Calculated properties

Sc2Nb2AlGa3Sb4 (Cm) | GGA-PBEsol | volume: 19.4 Å³/atom
ordered Ge₀.₃₇₅Si₀.₆₂₅ (Cm, no. 8) | AM05 | volume: 21.3 Å³/atom